Calculated properties

We ran DFT-HSE06 on a (010)-oriented GaInS₂Se surface (space group Cm) (3.8 Å thick film) and found that its computed smallest direct gap is 3.428 eV. We ran DFT-PBEsol on As₂In₂Mg (space group P6₃/mmc) and found that its computed E_gap is 0.00 eV. We ran DFT-PBEsol on O₃TiV (space group R3c) (remark: not the ground state; doubtful) and found that its mixing enthalpy with respect to R3̄c V₂O₃ and R3̄c Ti₂O₃ is -2.085 meV per atom. We ran vdW-DF on TiNb2Ru4Al (space group R-3m) and found that its D(E) averaged from about 0.4 eV below to about 0.4 eV above EF is 0.625 states/eV per atom. We ran DFT-PBEsol on a neutral Pt monovacancy (VPt) in Ca₃Ge₄Pt₂Rh₂ (space group Immm) (supercell of 33 atoms) and found that its D(E) averaged from about 0.4 eV below to about 0.4 eV above EF is 0.422 states/eV per atom. We ran DFT-r2SCAN on substitutional Al on the Ga site (AlGa) in Ga₆NTi₁₀ (space group P3̄1m) (dopant: Al, 8.33%) and found that its lattice parameter along the a axis is 7.573 angstrom, its lattice constant c is 5.258 angstrom, its ⟨dNN⟩ (dopant site, 12-fold coordination) is 2.837 angstrom and its volume change per atom is 0.254 %. When Ga substituting for Cu in CuCNS (space group P63mc) (1 in 8) is calculated with DFT-r2SCAN, the lattice parameter along the a axis is 3.814 angstrom, the lattice constant c is 11.00 angstrom, the mean dopant–nearest-neighbour distance is 2.163 angstrom and the volume change per atom is 2.135 %. When substitutional Cd on the Sb site (CdSb) in Pt₅SbSn (space group P4/mmm) (substitution level 1/4) is calculated with DFT-r2SCAN, the D(E) averaged from about 0.4 eV below to about 0.4 eV above EF is 0.272 states/eV per atom.